Calculated properties

Mg2NH (space group I4_1/amd); r2SCAN; avg. Bader vol. (Mg): 5.3 Å³; avg. Bader vol. (N): 20.2 Å³; avg. Bader vol. (H): 12.0 Å³
CuAsSe (space group Pnma); r2SCAN; avg. Bader vol. (Cu): 15.2 Å³; avg. Bader vol. (As): 22.7 Å³; avg. Bader vol. (Se): 26.4 Å³
La5Te7 (space group C2/m); r²SCAN+rVV10; avg. Bader vol. (La): 24.1 Å³; avg. Bader vol. (Te): 45.4 Å³
Ni2PdPtTe6 (space group R3); r2SCAN; avg. Bader vol. (Ni): 13.0 Å³; avg. Bader vol. (Pd): 18.7 Å³; avg. Bader vol. (Pt): 21.2 Å³; avg. Bader vol. (Te): 27.9 Å³